[PBEsol on r2SCAN+rVV10 geometries] Si in place of Hf paired with a vacancy of O at the 180° domain wall on (010) in polar orthorhombic (Pca21) HfO2, with the tetragonal pattern kept and the polar layers in register, charge 0, defect at (0, 0, 0) and (0.25, -0.25, 0.25) of the non-polar parent's cell, 3-fold O site, one defect per 53 Å² of wall, wall moving with oxygen staying in its cation tetrahedron (remark: not checked against measurements; the defect partly reverses its neighbours; the wall slides freely from some places; only estimated from the clean wall's barrier): overall activation energy for the domain wall to cross the defect, easier direction = 1.030 eV, overall barrier to wall passage through the defect, higher-barrier direction = 1.420 eV